Simulation summary

Calculations on M'-type yttrium orthotantalate (biaxially strained by -2.25% in the (001) plane, cell otherwise fixed) with DFT (LDA) yield a strain energy per atom of 15.73 meV atom⁻¹ and a mean biaxial stress (tension positive) of -10.11 GPa.